DFT results

crystal, symmetry, case, theory, result
Sc2 Se1 Te2, -, free-standing 2D crystal, BLYP, ionization potential 4.87 eV
Pb1 Te2 Zn1, P3m1, -, rVV10, hole mass (harmonic mean over directions) 0.380 m_e